Task: estimate the EAM (force field) result for beta-TiPt.
Answer: K_0 170 GPa

Q: What does MACE-MPA-0 (machine-learned potential) give for Ru2PtNiGe4 (space group Pm)?
A: The K_0 is 133 GPa.